First-principles data

the gas-phase reaction CH2Cl2 → CH2Cl + Cl / a collision-limit estimate on r2SCAN-D4//PBE0-D3(BJ) (remark: not checked against measurements) / common logarithm of an upper bound on the high-pressure-limit rate constant in s⁻¹ at 200 °C: -17.3 / common logarithm of an upper bound on the high-pressure-limit rate constant in s⁻¹ at 300 °C: -11.2 / common logarithm of an upper bound on the high-pressure-limit rate constant in s⁻¹ at 400 °C: -7.0
the gas-phase reaction NbF5(thf) → NbF5 + THF, thf: tetrahydrofuran / a collision-limit estimate on CCSD(T)//PBE0-D3(BJ) (remark: not checked against measurements) / common logarithm of an upper bound on the high-pressure-limit rate constant in s⁻¹ at 200 °C: 5.2 / common logarithm of an upper bound on the high-pressure-limit rate constant in s⁻¹ at 300 °C: 7.5 / common logarithm of an upper bound on the high-pressure-limit rate constant in s⁻¹ at 400 °C: 9.0
gas-phase reaction TaCl5(OH2) → TaCl5 + H2O / a collision-limit estimate on ωB97M(2)//PBE0-D3(BJ) (remark: not checked against measurements) / common logarithm of an upper bound on the high-pressure-limit rate constant in s⁻¹ at 200 °C: 8.7 / common logarithm of an upper bound on the high-pressure-limit rate constant in s⁻¹ at 300 °C: 10.0 / common logarithm of an upper bound on the high-pressure-limit rate constant in s⁻¹ at 400 °C: 10.9
the gas-phase reaction [InH3]2 → 2 InH3 / a collision-limit estimate on CCSD(T)//PBE0-D3(BJ) (remark: not checked against measurements) / common logarithm of an upper bound on the high-pressure-limit rate constant in s⁻¹ at 200 °C: 5.8 / common logarithm of an upper bound on the high-pressure-limit rate constant in s⁻¹ at 300 °C: 7.6 / common logarithm of an upper bound on the high-pressure-limit rate constant in s⁻¹ at 400 °C: 8.9